Calculated properties

We ran r2SCAN on ordered Hf0.5Ti1.5P in I4mm and found that its ρ is 6.91 g/cm³, its formation energy with respect to competing phases is 30 meV per atom, its energy of cohesion is 5.69 eV atom⁻¹ and its density of states at the Fermi level is 0.47 per eV per atom.

When Rh34AsS30 in P4/mmm (no spin) is calculated with r2SCAN, the ρ is 7.56 g/cm³, the energy of cohesion is 4.80 eV atom⁻¹ and the density of states at the Fermi level is 0.452 per eV per atom.

We ran r2SCAN on Pd12InBi3 in P4/mmm and found that its ρ is 12.38 g/cm³, its formation energy with respect to competing phases is 10 meV per atom, its energy of cohesion is 3.94 eV atom⁻¹ and its density of states at the Fermi level is 0.48 per eV per atom.

We ran r²SCAN+U on SrMo(PO4)2 in C2/m and found that its ρ is 3.89 g/cm³ and its formation energy with respect to competing phases is -11 meV per atom.

We ran r²SCAN+rVV10 on YAgTe2 in P-421m and found that its ρ is 6.39 g/cm³, its formation energy with respect to competing phases is 2 meV per atom and its energy of cohesion is 4.20 eV atom⁻¹. When it is measured, the density is 6.45 g/cm³ (tetragonal, AgGdTe2 type, X-ray).

When Zr3Cu4Ge6 in I4/mmm is calculated with revTPSS, the ρ is 7.85 g/cm³ and the density of states at the Fermi level is 0.23 per eV per atom.

We ran r2SCAN on Ag2CdSnSe3S in Cm and found that its ρ is 5.49 g/cm³ and its energy of cohesion is 2.99 eV atom⁻¹.

We ran r2SCAN on Ta2GaB in P63/mmc (without spin polarization) and found that its ρ is 12.39 g/cm³, its energy of cohesion is 6.74 eV atom⁻¹ and its density of states at the Fermi level is 0.211 per eV per atom.

We ran PBEsol on MgV47N24 in Cm and found that its ρ is 6.23 g/cm³, its formation energy with respect to competing phases is 16 meV per atom and its density of states at the Fermi level is 0.52 per eV per atom.

When Tm5Ir4Ge10 in P4/mbm is calculated with r2SCAN, the ρ is 10.97 g/cm³, the formation energy with respect to competing phases is -4 meV per atom and the density of states at the Fermi level is 0.33 per eV per atom.

When Ir7Sn4B3 in P63/m is calculated with r2SCAN, the ρ is 14.53 g/cm³, the formation energy with respect to competing phases is -18 meV per atom, the energy of cohesion is 6.12 eV atom⁻¹ and the density of states at the Fermi level is 0.39 per eV per atom.

We ran r²SCAN+rVV10 on Al2Hf5N3 in R-3m and found that its ρ is 11.17 g/cm³, its formation energy with respect to competing phases is 35 meV per atom, its energy of cohesion is 6.90 eV atom⁻¹ and its density of states at the Fermi level is 0.34 per eV per atom.

When PaVB4 in Cmmm is calculated with r2SCAN, the ρ is 8.76 g/cm³, the formation energy with respect to competing phases is -34 meV per atom, the energy of cohesion is 6.72 eV atom⁻¹ and the density of states at the Fermi level is 0.35 per eV per atom.

When CeScSb in I4/mmm is calculated with r²SCAN+rVV10, the ρ is 6.09 g/cm³, the formation energy with respect to competing phases is -28 meV per atom, the energy of cohesion is 4.75 eV atom⁻¹ and the density of states at the Fermi level is 0.66 per eV per atom.

We ran r2SCAN on Tl4SiS4 in Cc and found that its ρ is 6.34 g/cm³, its formation energy with respect to competing phases is -27 meV per atom and its energy of cohesion is 3.40 eV atom⁻¹. Experiment gives Tl4SiS4 (monoclinic) a density of 6.59 g/cm³ (calculated from lattice parameters, X-ray).

When TmRuP in Pnma is calculated with r2SCAN, the ρ is 10.17 g/cm³, the formation energy with respect to competing phases is 67 meV per atom and the density of states at the Fermi level is 0.36 per eV per atom.